Computed values

ZnLuGaSeTe3 (P1)
functional: GAM
volume: 35.4 Å3/atom

Ag<sub>5</sub>Ga<sub>6</sub>Mg (C2/m, monoclinic)
functional: r2SCAN+D3(BJ)-ATM
volume: 17.0 Å3/atom

AgCaInMgSe<sub>4</sub> (I-4, tetragonal)
functional: optB88-vdW
volume: 29.7 Å3/atom

ordered Mg<sub>0.2</sub>Hg<sub>0.8</sub>S<sub>0.2</sub>Se<sub>0.8</sub> (Cm, monoclinic)
functional: DFT (r2SCAN)
volume: 28.3 Å3/atom

Pt4BiSb3Se4 (Cm)
functional: PET-MAD-S 1.6 (machine-learned potential)
volume: 23.1 Å3/atom

BiI<sub>2</sub>LaO<sub>2</sub> (P4mm, tetragonal)
functional: HSE06+D3
volume: 25.9 Å3/atom

Fe<sub>2</sub>O<sub>6</sub>Y (P-31m, trigonal)
functional: SevenNet-l3i5 (machine-learned potential)
volume: 11.6 Å3/atom

Al<sub>2</sub>BaZn (R-3m, rhombohedral)
functional: PET-MAD-S 1.6 (machine-learned potential)
volume: 25.9 Å3/atom

CoMgSn (P4/nmm, tetragonal)
functional: MACE-MPA-0 (machine-learned potential)
volume: 18.3 Å3/atom

ordered Cs<sub>0.5</sub>Rb<sub>0.5</sub>CaH<sub>3</sub> (Fm-3m, cubic)
functional: DFT (PBEsol)
volume: 18.3 Å3/atom

ordered Mg<sub>0.25</sub>Zn<sub>0.75</sub>Se<sub>0.5</sub>Te<sub>0.25</sub>S<sub>0.25</sub> (Cm, monoclinic)
functional: DFT (PBEsol)
volume: 23.8 Å3/atom

ordered CdS<sub>0.2</sub>Se<sub>0.8</sub> (I-4, tetragonal)
functional: PET-OMAD-S (machine-learned potential)
volume: 27.4 Å3/atom